Calculated properties

the clean (110) surface of rutile-phase TiO<sub>2</sub> following HBr adsorption to a coverage of 1.7 molecules/nm² (in-plane supercell area: 1.15 nm2) was studied in r2SCAN+rVV10 (remark: sensitive to the slab's thickness), where its average Bader charge, before surface modification, on surface Ti atoms that receive 1 added Br equals 2.33 e, its ⟨q<sub>Bader</sub>⟩ after modification, surface Ti coordinated by 1 added Br equals 2.30 e, its mean d(Ti–O) of intact back bonds, pre-modification, surface Ti receiving 1 added Br equals 1.911 Å and its final mean length of surviving Ti–O back bonds at surface Ti coordinated by 1 added Br equals 1.989 Å. HF-covered GaAs(110) (4.4 HF/nm², initially bare) (in-plane supercell area: 1.35 nm2) was studied in r2SCAN+rVV10, where its average Bader charge, before surface modification, on surface As atoms that receive 1 added H equals -0.63 e, its ⟨q<sub>Bader</sub>⟩ after modification, surface As coordinated by 1 added H equals -0.30 e, its mean d(As–Ga) of intact back bonds, pre-modification, surface As receiving 1 added H equals 2.435 Å and its final mean length of surviving As–Ga back bonds at surface As coordinated by 1 added H equals 2.444 Å. Within r2SCAN+rVV10, Br-adsorbed Ge(100) (θ = 4.7 Br/nm², clean starting surface: p(2×2), buckled dimers) (in-plane supercell area: 1.28 nm2) is found to have an average Bader charge, before surface modification, on surface Ge atoms that receive 1 added Br of 0.07 e, a ⟨q<sub>Bader</sub>⟩ after modification, surface Ge coordinated by 1 added Br of 0.41 e, a d<sub>bb</sub>(Ge–Ge), mean over intact back bonds, before modification, surface Ge bonded to 1 added Br of 2.500 Å and a post-modification average Ge–Ge back-bond distance (unbroken bonds) at surface Ge sites with 1 added Br of 2.481 Å. Within r2SCAN+rVV10, a-InGaZnO<sub>4</sub> with surface OH (rearranged structure) after OH → Cl exchange at 5.2 sites/nm² (in-plane supercell area: 1.16 nm2) (remark: a rebuilt layer, which a real surface needn't reach; one patch of a glass that a learned potential made) is found to have an average Bader charge, before surface modification, on surface Ga atoms that receive 1 added Cl of 1.93 e, a ⟨q<sub>Bader</sub>⟩ after modification, surface Ga coordinated by 1 added Cl of 1.86 e, a mean d(Ga–O) of intact back bonds, pre-modification, surface Ga receiving 1 added Cl of 1.861 Å and a final mean length of surviving Ga–O back bonds at surface Ga coordinated by 1 added Cl of 1.856 Å. Within r2SCAN+rVV10, HCl-adsorbed α-quartz SiO<sub>2</sub>(0001) (0.7 molecules/nm², initially bare with Si–O–Si termination) (in-plane supercell area: 1.44 nm2) (remark: a rebuilt layer, which a real surface needn't reach) is found to have an average Bader charge, before surface modification, on surface O atoms that receive 1 added H of -1.68 e, a ⟨q<sub>Bader</sub>⟩ after modification, surface O coordinated by 1 added H of -1.50 e, a mean d(O–Si) of intact back bonds, pre-modification, surface O receiving 1 added H of 1.623 Å and a final mean length of surviving O–Si back bonds at surface O coordinated by 1 added H of 1.600 Å. chlorine-modified NiSi(010) (initially bare, 3.5 adsorbed Cl/nm², Pnma indexing with b as the smallest lattice constant) (in-plane supercell area: 1.13 nm2) was studied in r2SCAN+rVV10 (remark: the starting surface has a lower form), where its average Bader charge, before surface modification, on surface Si atoms that receive 1 added Cl equals 0.28 e, its ⟨q<sub>Bader</sub>⟩ after modification, surface Si coordinated by 1 added Cl equals 0.90 e, its mean interatomic distance prior to modification along the retained back-bonds to Ni and Si neighbours, for surface Si later bound to 1 newly introduced Cl equals 2.349 Å and its modified-surface average length of uncleaved back bonds to nickel and silicon, for surface silicon bound to 1 of the introduced chlorine atoms equals 2.394 Å. initially pristine α-Al<sub>2</sub>O<sub>3</sub>(0001) with HBr adsorbed at 0.7 nm⁻² (in-plane supercell area: 1.37 nm2) was studied in r2SCAN+rVV10, where its average Bader charge, before surface modification, on surface Al atoms that receive 1 added Br equals 2.55 e, its ⟨q<sub>Bader</sub>⟩ after modification, surface Al coordinated by 1 added Br equals 2.54 e, its mean d(Al–O) of intact back bonds, pre-modification, surface Al receiving 1 added Br equals 1.687 Å and its final mean length of surviving Al–O back bonds at surface Al coordinated by 1 added Br equals 1.772 Å. Within r2SCAN+rVV10, AlN(10-10), with one F on each top Al and one H on each top N, after replacing 6.5 N per nm² by 3 F each (in-plane supercell area: 0.93 nm2) (remark: a rebuilt layer, which a real surface needn't reach) is found to have an average Bader atomic charge before the modification, for lifted surface Al bonded to 3 of the added F of 2.53 e, a ⟨q<sub>Bader</sub>⟩ after modification, lifted surface Al bonded to 3 added F of 2.62 e, an Al–N bond length before modification, averaged over the intact back bonds of raised surface Al bonded to 3 added F of 1.893 Å and an average post-modification Al–N bond distance over the unbroken backbonds of lifted surface Al coordinated to 3 added F of 1.926 Å. Within r2SCAN+rVV10, RuAl(110) + 16.0 Br/nm² (adsorbed on the bare surface) (in-plane supercell area: 1.00 nm2) (remark: a rebuilt layer, which a real surface needn't reach; r2SCAN+rVV10's magnetism here may be an artefact) is found to have an average Bader charge, before surface modification, on surface Al atoms that receive 1 added Br of 1.72 e, a ⟨q<sub>Bader</sub>⟩ after modification, surface Al coordinated by 1 added Br of 2.11 e, a mean d(Al–Ru) of intact back bonds, pre-modification, surface Al receiving 1 added Br of 2.574 Å and a final mean length of surviving Al–Ru back bonds at surface Al coordinated by 1 added Br of 2.564 Å. bare Pd(110) following chlorine adsorption, 9.3 × 10¹⁴ cm⁻² Cl added (in-plane supercell area: 0.86 nm2) was studied in r2SCAN+rVV10 (remark: a rebuilt layer, which a real surface needn't reach; its electronic state is in doubt; r2SCAN+rVV10's magnetism here may be an artefact), where its average Bader charge, before surface modification, on surface Pd atoms that receive 1 added Cl equals 0.00 e, its ⟨q<sub>Bader</sub>⟩ after modification, surface Pd coordinated by 1 added Cl equals 0.12 e, its d<sub>bb</sub>(Pd–Pd), mean over intact back bonds, before modification, surface Pd bonded to 1 added Cl equals 2.739 Å and its post-modification average Pd–Pd back-bond distance (unbroken bonds) at surface Pd sites with 1 added Cl equals 2.754 Å. Within r2SCAN+rVV10, bare Mo(110) following nitrogen adsorption, 3.6 × 10¹⁴ cm⁻² N added (in-plane supercell area: 0.84 nm2) is found to have an average Bader charge, before surface modification, on surface Mo atoms that receive 1 added N of -0.07 e, a ⟨q<sub>Bader</sub>⟩ after modification, surface Mo coordinated by 1 added N of 0.35 e, a d<sub>bb</sub>(Mo–Mo), mean over intact back bonds, before modification, surface Mo bonded to 1 added N of 2.695 Å and a post-modification average Mo–Mo back-bond distance (unbroken bonds) at surface Mo sites with 1 added N of 2.723 Å. initially bare wurtzite ZnO(10-10) after substitution of 6.0 O/nm² by S (in-plane supercell area: 1.34 nm2) was studied in r2SCAN+rVV10, where its average Bader charge, before surface modification, on surface Zn atoms that receive 1 added S equals 1.28 e, its ⟨q<sub>Bader</sub>⟩ after modification, surface Zn coordinated by 1 added S equals 1.18 e, its mean d(Zn–O) of intact back bonds, pre-modification, surface Zn receiving 1 added S equals 1.957 Å and its final mean length of surviving Zn–O back bonds at surface Zn coordinated by 1 added S equals 1.964 Å.